First-principles data

[r2SCAN+rVV10] amorphous Nb0.67Ti0.2Pb0.13O2.205 (remark: a learned potential made the glass): density = 4.735 g/cm³, Young's modulus = 69.741 GPa, mean coordination of the cations = 5.632, mean bond length = 2.034 Å, formation energy = -2.814 eV/atom